Calculated properties

Formula & Case & Functional & Remark & Quadrupole coupling C_Q of ⁷¹Ga [MHz] \\
\hline
low-density a-InGaZnO4 (ρ = 5.24 g/cm³) & Ga atom (bonded to 5 O; 3.64 Å from the defect) at interstitial H (charge -1; as H on metal; nearest metals Ga at 1.5 Å, Zn at 2.7 Å, Ga at 2.8 Å, Ga at 3.0 Å and In at 3.0 Å) & LAK on r2SCAN geometries & such values missed their lab check; a learned potential made the glass; usually not the lowest form at this charge & -23.3 \\